Within HISS+SOC, the Sr₂OTe (110) surface (Cmcm) (film 16.2 angstroms in thickness) (remark: doubtful: it includes the strain energy of another functional's geometry) is found to have a surface energy of 0.66 J/m².

The (110) surface of TiMo2 (I4/mmm) (11.0 Å film) was studied in r2SCAN meta-GGA, where its surface energy equals 2.61 J/m².

Within DFT-LDA, the (110) surface of Ga3N2P (Cmc21) (10.2 Å film) (remark: doubtful: it includes the strain energy of another functional's geometry) is found to have a surface energy of 1.28 J/m².

the Co₂PtNi₈ (001) surface (C2/m) (film 10.7 angstroms in thickness) was studied in PET-OMat-S (machine-learned potential), where its surface energy equals 2.60 J/m².

the NbNi₃ (0001) surface (R3̄m) (film 6.4 angstroms in thickness) was studied in HSE06 hybrid DFT (remark: doubtful: it includes the strain energy of another functional's geometry), where its surface energy equals 2.33 J/m².

Within r2SCAN meta-GGA, the (110) surface of Pb4Se3Te (P4/mmm) (6.2 Å film) is found to have a surface energy of 0.15 J/m².

Within HSE06 hybrid DFT, the Ti₄IrRh (101) surface (P4/mmm) (film 11.6 angstroms in thickness) (remark: doubtful: it includes the strain energy of another functional's geometry) is found to have a surface energy of 2.63 J/m².

the SrNiAgGe (100) surface (P4/nmm) (film 5.9 angstroms in thickness) was studied in DFT (PBEsol), where its surface energy equals 0.80 J/m².